Computed values

ordered Ge₀.₅Si₀.₅O₂ (space group P321) by PBEsol → volume 16.8 Å³ per atom
ordered Ga₀.₅Al₀.₅N (space group R3̄m) by PET-OMat-S (machine-learned potential) → volume 9.1 Å³ per atom
Nb₃O₇F (space group Cmmm) by LDA → volume 11.8 Å³ per atom
Ti4Pt4SiGe3 (space group P-43m) by MACE-MPA-0 (machine-learned potential) → volume 17.8 Å³ per atom